{"formula": "TaHfGaO6", "sg": "P312", "xc": "r²SCAN+rVV10", "E_form [eV/atom]": -3.0}
{"formula": "Cr2Ni3O6", "sg": "C2/m", "case": "transition: Curie", "xc": "r²SCAN+U fit to orders", "paramagnetic Curie temperature θp by total-energy mapping of magnetic orders [K]": 95}
{"formula": "SnMgK2", "sg": "P63/mmc", "xc": "r²SCAN+rVV10", "calculated Eg [eV]": 0.1}
{"formula": "Li4Co3O8", "sg": "P4132", "xc": "r²SCAN+U", "theoretical density [g cm⁻³]": 4.27}
{"formula": "Lu3SbO7", "sg": "Cmcm", "xc": "r²SCANh", "E_form [eV/atom]": -3.2}
{"formula": "AuMn2", "sg": "I4/mmm", "case": "transition: Néel", "xc": "PBE", "magnetic energy difference E_disordered − E_ordered [meV per spin]": 304, "ratio of spin-disordered to spin-ordered local moment magnitude [%]": 99, "pressure change on spin disordering [GPa]": 2.2}
{"formula": "Zn15Mn2Ce2", "sg": "R-3m", "xc": "r2SCAN", "E_form [eV/atom]": -0.3}
{"formula": "Ta2ScGdB6", "sg": "R3m", "xc": "the learned potential PET-OMATPES, at its own relaxed structure and not DFT's", "relaxed volume (MLIP only) [Å3/atom]": 11.25, "formation energy after relaxation with a machine-learned potential only [eV/atom]": -0.702, "energy above the hull after geometry optimization with a machine-learning force field alone [meV per atom]": 80}